Calculated properties

CaPbTe2 in R-3m; r²SCAN+rVV10; formation energy per atom: -1.18 eV/atom
Li3AlMo2O6(AsO4)2 in P-1; DFT-r2SCAN; formation energy per atom: -2.10 eV/atom
LaSc3Te6 in P21/m; r²SCAN+rVV10; formation energy per atom: -1.53 eV/atom
BaErAgS3 in C2/m; DFT-HSE06; formation energy per atom: -1.83 eV/atom
Ti3Pb in P63/mmc; DFT-r2SCAN; formation energy per atom: -0.14 eV/atom
BaTiN2 in P4/nmm; r²SCAN+rVV10; formation energy per atom: -1.60 eV/atom
Sr2Zn2GaSi in Fmmm; r²SCAN+rVV10; formation energy per atom: -0.42 eV/atom
CaBi4O9 in Cmc21; r²SCAN+rVV10; formation energy per atom: -1.51 eV/atom
LaHg3 in P63/mmc; DFT-r2SCAN; formation energy per atom: -0.51 eV/atom
La2Ni2Zn in Immm; DFT-r2SCAN; formation energy per atom: -0.32 eV/atom
Sc5SeS5 in C2/m; DFT-r2SCAN; formation energy per atom: -2.13 eV/atom
SrMnF4 in I41/a; r²SCAN+U; formation energy per atom: -3.57 eV/atom
NaMo3Se3 in P63/m; r²SCAN+rVV10; formation energy per atom: -0.74 eV/atom
Cu2Al in P63/mmc; DFT-r2SCAN; formation energy per atom: -0.19 eV/atom; vs expt.: Cu2Al (γ): formation enthalpy = -68.9 kJ/mol
Sc2TiPt3 in P4/mmm; revTPSS; formation energy per atom: -1.02 eV/atom
SrZnO2 in Pnma; DFT-HSE06; formation energy per atom: -2.15 eV/atom
La2ZnBi4 in P-4m2; DFT-r2SCAN; formation energy per atom: -0.77 eV/atom
Nb2Mn3Co in P63/mmc; DFT-r2SCAN; formation energy per atom: -0.08 eV/atom
CaCu2O2 in I41/amd; r²SCAN+U+rVV10; formation energy per atom: -1.63 eV/atom
TiGe2O6 in P42/mnm; DFT-r2SCAN; formation energy per atom: -2.29 eV/atom
Ba3Lu4O9 in R3; DFT-r2SCAN; formation energy per atom: -3.49 eV/atom
TlAgHgSe3 in Cm; r²SCAN+rVV10; formation energy per atom: -0.21 eV/atom
Bi2MgMnO6 in C2/c; r²SCAN+U; formation energy per atom: -1.87 eV/atom
Mo3CoB3 in Cmcm; DFT-r2SCAN; formation energy per atom: -0.48 eV/atom
Tl2Se in P-3m1; HSE06+D3; formation energy per atom: -0.35 eV/atom; vs expt.: Tl2Se (phase not stated): formation enthalpy = -94.1 kJ/mol (298.15 K)
Mg3Au2Zn in Cmmm; DFT-r2SCAN; formation energy per atom: -0.45 eV/atom
chalcopyrite BeGeAs2; HSEsol; formation energy per atom: -0.26 eV/atom
Be2Sn2AsP3 in C2; r²SCAN+rVV10; formation energy per atom: -0.28 eV/atom
NdBi2 in Cmcm, no spin; r²SCAN+rVV10; formation energy per atom: -0.78 eV/atom
Y2Bi2O in C2/m; r²SCAN+rVV10; formation energy per atom: -1.86 eV/atom
LiScSeS in R3m; DFT-r2SCAN; formation energy per atom: -1.88 eV/atom
stillwellite-type NdSiBO5 in P31; r²SCAN+rVV10; formation energy per atom: -3.27 eV/atom